Compound & Functional & Remark & Result \\
\hline
Si on S's site in free-standing monolayer 2H-WS2 & HSE06 & not checked against measurements & formation energy when neutral (from diamond-structure Si and α-S) 4.14 eV \\
S-site Pb in free-standing 2H-MoS2 single layer & HSE06 & not checked against measurements & formation energy when neutral (from fcc Pb and α-S) 2.64 eV \\
substitutional NH2 on the Se site in a freestanding 2H-MoSe2 monolayer & HSE06 & not checked against measurements & formation energy when neutral (from N2 gas, H2 gas and solid Se) 1.34 eV \\
P on Se's site beside a vacancy of Se across the layer in free-standing monolayer 2H-WSe2 & HSE06 & a lower bound, as the guest's own compounds aren't counted; not checked against measurements & formation energy when neutral (W-rich, with P from black P) 2.34 eV; formation energy when neutral (Se-rich, with P from black P) 4.28 eV \\